Calculated properties

CaCd3ZnTe5 [R3m]; LDA; electron band mass 0.08 mₑ
CsCl-type LiPd, +1% equibiaxial strain in (111); PBEsol; electronic DOS in a window of about ±0.2 eV centered on the Fermi energy 0.356 states/eV per atom; average vF 7.545 10⁵ m/s; elastic strain energy 1.223 meV atom⁻¹; average in-plane normal stress (+ tensile, − compressive) 1.598 GPa
calcium carbide-III [C2/m]; HSE06+BSE; binding energy of the lowest zero-momentum exciton 0.831 eV; n at 589 nm including e–h interaction 2.060 [measured: CaC2 (I4/mmm): refractive index 1.75]
Ga5AlN2P4 [P3m1]; PET-OMat-S (machine-learned potential); K0 88 GPa
MnZn3Te4 [P-42m], +0.8% biaxial strain in the (110) plane; r2SCAN+rVV10; net magnetization 0.00 Bohr magnetons per atom
La2Y2Ge2O [I4/mmm]; SevenNet-l3i5 (machine-learned potential); mean atomic volume 24.5 Å3/atom
ordered SnS0.375Se0.125Te0.5 [R-3m]; r²SCAN; ΔEf -0.32 eV/atom
In4AlP4As [I-4m2], at 1 GPa; r²SCAN; min. optical phonon freq. at Γ (imag. as negative) 49.17 cm-1
BaSiN2 [I-42d]; SOGGA11 (remark: without LO-TO splitting); maximum zone-center phonon frequency (no LO-TO splitting) 1001 cm-1
WAs2 [P6422]; PET-OMat-S (machine-learned potential) (remark: without LO-TO splitting); maximum zone-center phonon frequency (no LO-TO splitting) 228 cm-1
zinc-blende aluminum phosphide [F-43m], +1.2% axial strain in the [111] direction; r2SCAN+D3(BJ)-ATM (remark: without LO-TO splitting); maximum zone-center phonon frequency (no LO-TO splitting) 442 cm-1 [measured: unstrained AlP (F-43m): zone-centre TO phonon 54.6 meV (300 K)]
ScAl2N3 [I-4m2], -0.75% axial strain in the [100] direction; r²SCAN; unit-cell parameter c 13.76 Å; calculated density 3.346 g/cm3; average distance from each atom to its closest neighbor 1.938 Å; shortest N–X distance (X in the first shell) 1.909 Å; d_max from N to its first coordination shell 2.074 Å; avg. transverse strain εT 0.195 %
zinc-blende Si0.5Ge0.5, +2.25% axial strain in the [110] direction; HSE06; theoretical minimum direct band gap 2.182 eV; elastic strain energy 5.155 meV atom⁻¹; stress along the uniaxial loading direction (positive for tension) 3.394 GPa
GaB2N2P [I-4m2]; TM; mean atomic volume 9.6 Å3/atom
In2B2PSb3 [R3m]; r²SCAN; ΔEf 0.19 eV/atom
PbSe2O6 [P21/c]; WC; mean atomic volume 16.4 Å3/atom